Calculated properties

When an O vacancy near the interface of amorphous HfO2 on single-layer WSe2 (molecular O2 reference state, Fermi level at E_v of the WSe2 monolayer, site bonded to 3 Hf lying 6.3 Å into amorphous HfO2 from interface 1) is calculated with HISS (remark: one site in one model; not checked against measurements), the ΔH_f (q = +1) is 4.57 eV and the ΔH_f (q = 0) is 6.78 eV.